Calculated properties

| Formula | Space group | System | Theory | Remark | Result | experimental value |
|---|---|---|---|---|---|---|
| Bi6OsO12 | #148 | - | r2SCAN meta-GGA | - | cell volume per atom 15.1 Å3/atom | - |
| TlFe2Te3 | #63 | parallel spins | MS0 | - | total magnetic moment per atom 0.83 μ_B/atom | - |
| ordered In0.6Al0.4Sb | #12 | - | r2SCAN meta-GGA | - | crystal density 6.352 g/cm³; ⟨dNN⟩ 2.911 Å; lattice constant a 13.92 Å; unit-cell parameter b 4.183 Å; cell length c 10.44 Å; interaxial angle β in the conventional cell 120.0 ° | - |
| Al6W5Ru | Immm | - | r2SCAN meta-GGA | - | DOS near EF (about ±0.4 eV) 0.638 states/eV per atom | - |
| Ga2Co5Fe | #139 | +2% strain applied along the [100] axis | r2SCAN-L | - | calculated bandgap energy 0.00 eV | - |
| Nb3Si2 | #127 | - | AM05 | doubtful: the average over energy may be far from the value at the Fermi level itself, and can even change the other way | DOS near EF (about ±0.2 eV) 0.701 states/eV per atom | - |
| Mn3Si | #225 | - | DFT (PBEsol) | doubtful | lattice constant a 5.564 Å; crystal density 7.438 g/cm³; ⟨dNN⟩ 2.409 Å | a = 5.722 Å (DO3), density 6.6 g/cm³ (cubic, theoretical density) |
| CBrN | Pmmn | - | r2SCAN-L | - | calculated minimum direct band gap 4.839 eV | - |
| Ga3NAs2 | P3m1 | - | HSE06 hybrid DFT | - | DOS near EF (about ±0.4 eV) 0.051 states/eV per atom | - |
| AgScSrTe3 | #63 | - | PET-OMAD-S (machine-learned potential) | - | cell volume per atom 27.9 Å3/atom | - |
| BiSnPd | #166 | - | rVV10 | without LO-TO splitting | maximum zone-center phonon frequency (no LO-TO splitting) 134 cm⁻¹ | - |
| Mo5Co4Nb | #123 | - | DFT (PBEsol) | doubtful: the cells may be in different spin or electronic states, so their differences needn't come from the stated change | DOS near EF (about ±0.2 eV) 1.265 states/eV per atom; spin polarization ratio near the Fermi energy -5.40 % | - |
| CuGe4Se5 | #71 | - | r2SCAN meta-GGA | - | enthalpy of formation -0.13 eV per atom | - |
| Al4CuCoTi2 | #166 | +0.5% biaxial strain parallel to (11-20) | DFT (PBEsol) | - | cell volume per atom 14.0 Å3/atom | - |
| Al2RhIr2MnZr2 | #115 | - | HSE03 | - | cell volume per atom 15.2 Å3/atom | - |
| C6H4N2O4 | #14 | 4.5 GPa | HSE06+D3 | - | conduction-band effective mass 1.96 mₑ | - |
| MgInSnSb | P4mm | +0.75% uniaxial strain along [001] | DFT (PBEsol) | - | calculated bandgap energy 0.00 eV | - |
| WHgO4 | #63 | - | DFT-LDA | doubtful: it includes the strain energy of another functional's geometry | enthalpy of formation -1.83 eV per atom | WHgO4 (C2/c): formation enthalpy -937 kJ/mol, or -1.62 eV/atom (298 K) |
| C6H15Cl3CuN2O | #33 | - | r2SCAN+D3(BJ) | - | lowest zone-center optical phonon frequency (negative if imaginary) 36.19 cm⁻¹ | - |
| CaGeO3 wollastonite | - | +2.4% biaxial strain parallel to (001) | DFT (PBEsol) | doubtful | directionally averaged hole effective mass (harmonic mean) 5.481 mₑ | - |
| Sn3Sb2Se6 | #162 | [11-20]–[0001] shear strain: +0.75% | HSE06 hybrid DFT | - | calculated bandgap energy 0.00 eV | - |
| CaBeO2 | #122 | - | DFT (PBEsol) | doubtful | conduction-band effective mass 2.88 mₑ | - |
| CrTi2SiC4 | P3m1 | - | HSE12s | - | total magnetic moment per atom 0.25 μ_B/atom | - |
| Zn2Sn2SeTe3 | #156 | - | HSE06 hybrid DFT | - | calculated bandgap energy 1.02 eV | - |
| Rh8Cu | I4/mmm | - | SevenNet-l3i5 (machine-learned potential) | - | lowest zone-center optical phonon frequency (negative if imaginary) 110.5 cm⁻¹ | - |
| Al2Ir2La | #139 | - | HSE06 hybrid DFT | - | DOS near EF (about ±0.2 eV) 0.425 states/eV per atom; VRH shear modulus G 67.52 GPa; Hill-averaged Young's modulus 170.9 GPa; single-crystal elastic constant C11 237.4 GPa; single-crystal elastic constant C12 92.34 GPa; single-crystal elastic constant C13 68.30 GPa | - |
| Al2RuCo3 | #8 | - | DFT (PBEsol) | - | cell volume per atom 11.7 Å3/atom | - |
| Al2Cu3AgCo2 | #160 | - | PBEsol+DMFT | - | maximum long-time d-shell magnetic moment in the paramagnetic phase 0.615 Bohr magnetons; max. d-shell μ_inst 1.481 Bohr magnetons; quasiparticle mass enhancement factor m*/mb 1.792 | - |
| Ag3Ir3Ru2 | #25 | - | SevenNet-l3i5 (machine-learned potential) | without LO-TO splitting | maximum zone-center phonon frequency (no LO-TO splitting) 200 cm⁻¹ | - |
| NaSr2Fe2N3 | C2/c | - | mBJ | - | total magnetic moment per atom 0.00 μ_B/atom | - |
| VCsAs2O7 | #5 | +1.5% biaxial strain parallel to (010) | CAM-B3LYP | - | maximum site-projected spin moment 1.862 Bohr magnetons | - |
| hexagonal CsVCl3 | P63/mmc | - | PBEsol+DMFT | - | maximum long-time d-shell magnetic moment in the paramagnetic phase 2.946 Bohr magnetons; max. d-shell μ_inst 3.024 Bohr magnetons | - |